Ni$_2$BiSbO$_6$ (#146) was studied in r²SCAN+U, where its sizes of spin moments (with spin-orbit coupling, Ni) equals 1.68 μB. Within r²SCAN+U+rVV10, TiFrI$_3$ (#12) is found to have a sizes of spin moments (with spin-orbit coupling, Ti) of 1.69 μB. OsScFe$_2$O$_8$ (#65) was studied in r²SCAN+U, where its sizes of spin moments (with spin-orbit coupling, Fe) equals 3.86 μB and its sizes of spin moments (with spin-orbit coupling, Os) equals 0.36 μB. Within r2SCAN, Np$_2$MnNa$_3$N$_6$ (#12) is found to have a sizes of spin moments (with spin-orbit coupling, Mn) of 3.32 μB and a sizes of spin moments (with spin-orbit coupling, Np) of 0.98 μB. CuHg2NiF8 (P-1) was studied in r²SCAN+U, where its sizes of spin moments (with spin-orbit coupling, Cu) equals 0.78 μB and its sizes of spin moments (with spin-orbit coupling, Ni) equals 1.73 μB. Within r2SCAN, Sr2CePaN4 (P2/m) is found to have a sizes of spin moments (with spin-orbit coupling, Ce) of 0.64 μB and a net spin moment (with spin-orbit coupling) of 0.85 μB per formula unit. ZrNiTeO$_6$ (#163) was studied in r²SCAN+U, where its sizes of spin moments (with spin-orbit coupling, Ni) equals 1.76 μB. W$_4$EuSrO$_{12}$ (#25) was studied in r²SCAN+U, where its sizes of spin moments (with spin-orbit coupling, Eu) equals 6.64 μB and its net spin moment (with spin-orbit coupling) equals 5.96 μB per formula unit. AuNpP$_2$O$_8$ (#2) was studied in r²SCAN+U, where its sizes of spin moments (with spin-orbit coupling, Np) equals 1.78 μB and its net spin moment (with spin-orbit coupling) equals 1.88 μB per formula unit. Within r2SCAN, RePO$_5$ (#15) is found to have a sizes of spin moments (with spin-orbit coupling, Re) of 0.19 μB. Within r²SCAN+U, NpInHgI$_6$ (#149) is found to have a sizes of spin moments (with spin-orbit coupling, Np) of 3.73 μB and a net spin moment (with spin-orbit coupling) of 3.89 μB per formula unit. VPu$_2$K$_2$S$_6$ (#12) was studied in r²SCAN+rVV10, where its sizes of spin moments (with spin-orbit coupling, Pu) equals 4.09 μB, its sizes of spin moments (with spin-orbit coupling, V) equals 2.03 μB and its net spin moment (with spin-orbit coupling) equals 10.72 μB per formula unit. YCe$_2$Tl$_3$S$_6$ (#12) was studied in r²SCAN+rVV10, where its sizes of spin moments (with spin-orbit coupling, Ce) equals 0.98 μB and its net spin moment (with spin-orbit coupling) equals 1.98 μB per formula unit. Cu$_4$Pt$_4$Ni$_5$ (#87) was studied in r2SCAN, where its sizes of spin moments (with spin-orbit coupling, Ni) equals 0.85 μB, its sizes of spin moments (with spin-orbit coupling, Pt) equals 0.22 μB and its net spin moment (with spin-orbit coupling) equals 4.79 μB per formula unit. Within r²SCAN+U, VZnTl$_2$F$_6$ (#225) is found to have a sizes of spin moments (with spin-orbit coupling, V) of 2.30 μB and a net spin moment (with spin-orbit coupling) of 3.00 μB per formula unit. Within r²SCAN+U+rVV10, MnTl$_2$RbCl$_6$ (#14) is found to have a sizes of spin moments (with spin-orbit coupling, Mn) of 3.83 μB and a net spin moment (with spin-orbit coupling) of 4.00 μB per formula unit. Within r2SCAN, IrGaSrO$_6$ (#149) is found to have a sizes of spin moments (with spin-orbit coupling, Ir) of 0.60 μB. Within r²SCAN+rVV10, YCe$_2$Rb$_3$Te$_6$ (#12) is found to have a sizes of spin moments (with spin-orbit coupling, Ce) of 1.04 μB. Within r2SCAN, Y2Co2Sn (Cmmm) is found to have a sizes of spin moments (with spin-orbit coupling, Co) of 1.62 μB. alpha-CuI$_2$O$_6$ was studied in r2SCAN, where its sizes of spin moments (with spin-orbit coupling, Cu) equals 0.69 μB. Within r²SCAN+U, NpGaInCl$_6$ (#102) is found to have a sizes of spin moments (with spin-orbit coupling, Np) of 2.74 μB. Within r²SCAN+rVV10, NpLiNaBr$_6$ (#163) is found to have a sizes of spin moments (with spin-orbit coupling, Np) of 2.82 μB. Within r²SCAN+U, Ag2PbPuCl8 (P-1) is found to have a sizes of spin moments (with spin-orbit coupling, Pu) of 3.81 μB. W$_2$Gd$_2$O$_9$ (#2) was studied in r2SCAN, where its sizes of spin moments (with spin-orbit coupling, Gd) equals 6.86 μB.